Computed values

- interstitial H atom in the vicinity of the a-Al2O3/a-SiO2 interface, depth of 1.5 Å in amorphous Al2O3 from interface 1, 1 O neighbor(s) in charge state +1, 2 Al neighbor(s) in charge state -1: DFT-HSE06 (remark: one site in one model; shallow levels aren't counted; its depth differs with its charge) thermodynamically stable charge state with EF at the valence band maximum of amorphous Al2O3 1 e, stable defect charge for the Fermi level at the bottom of the conduction band of amorphous Al2O3 -1 e